{"compound": "TmAu3", "space_group": "Pmmn", "method": "DFT (r2SCAN)", "⟨V_Bader⟩(Tm) [Å³]": 13.7, "⟨V_Bader⟩(Au) [Å³]": 21.0}
{"compound": "Na2CaZrSe4", "space_group": "P2/m", "method": "r²SCAN+rVV10", "⟨V_Bader⟩(Na) [Å³]": 9.5, "⟨V_Bader⟩(Ca) [Å³]": 13.2, "⟨V_Bader⟩(Zr) [Å³]": 13.8, "⟨V_Bader⟩(Se) [Å³]": 36.9}
{"compound": "YV4Fe8", "space_group": "I4/mmm", "method": "DFT (r2SCAN)", "⟨V_Bader⟩(Y) [Å³]": 14.7, "⟨V_Bader⟩(V) [Å³]": 11.7, "⟨V_Bader⟩(Fe) [Å³]": 14.3}
{"compound": "Sc2MgRuC", "space_group": "P4/mmm", "method": "DFT (r2SCAN)", "⟨V_Bader⟩(Sc) [Å³]": 12.2, "⟨V_Bader⟩(Mg) [Å³]": 9.5, "⟨V_Bader⟩(Ru) [Å³]": 30.9, "⟨V_Bader⟩(C) [Å³]": 12.8}
{"compound": "La4SnTe2S", "space_group": "Imma", "method": "r²SCAN+rVV10", "⟨V_Bader⟩(La) [Å³]": 24.5, "⟨V_Bader⟩(Sn) [Å³]": 42.4, "⟨V_Bader⟩(Te) [Å³]": 42.6, "⟨V_Bader⟩(S) [Å³]": 31.5}
{"compound": "K3Ca4F12", "space_group": "Im-3", "method": "DFT (r2SCAN)", "⟨V_Bader⟩(K) [Å³]": 19.9, "⟨V_Bader⟩(Ca) [Å³]": 11.7, "⟨V_Bader⟩(F) [Å³]": 17.7}
{"compound": "Ag2Ga2GeO6", "space_group": "C2/m", "method": "DFT (r2SCAN)", "⟨V_Bader⟩(Ag) [Å³]": 21.9, "⟨V_Bader⟩(Ga) [Å³]": 7.1, "⟨V_Bader⟩(Ge) [Å³]": 6.2, "⟨V_Bader⟩(O) [Å³]": 12.5}
{"compound": "AuCr2HS4", "space_group": "P-6m2", "method": "DFT (r2SCAN)", "⟨V_Bader⟩(Au) [Å³]": 25.8, "⟨V_Bader⟩(Cr) [Å³]": 9.6, "⟨V_Bader⟩(H) [Å³]": 4.1, "⟨V_Bader⟩(S) [Å³]": 22.9}
{"compound": "EuAl2Si2", "space_group": "P-3m1", "method": "DFT (r2SCAN)", "⟨V_Bader⟩(Eu) [Å³]": 20.2, "⟨V_Bader⟩(Al) [Å³]": 8.7, "⟨V_Bader⟩(Si) [Å³]": 34.8}
{"compound": "Cs6K7", "space_group": "P6_3/mmc", "method": "DFT (r2SCAN)", "⟨V_Bader⟩(Cs) [Å³]": 85.9, "⟨V_Bader⟩(K) [Å³]": 100.0}
{"compound": "Na5CaTaP4", "space_group": "Cc", "method": "DFT (r2SCAN)", "⟨V_Bader⟩(Na) [Å³]": 10.6, "⟨V_Bader⟩(Ca) [Å³]": 14.8, "⟨V_Bader⟩(Ta) [Å³]": 16.2, "⟨V_Bader⟩(P) [Å³]": 44.5}
{"compound": "YScIn2", "space_group": "Fm-3m", "method": "DFT (r2SCAN)", "⟨V_Bader⟩(Y) [Å³]": 17.8, "⟨V_Bader⟩(Sc) [Å³]": 14.3, "⟨V_Bader⟩(In) [Å³]": 32.8}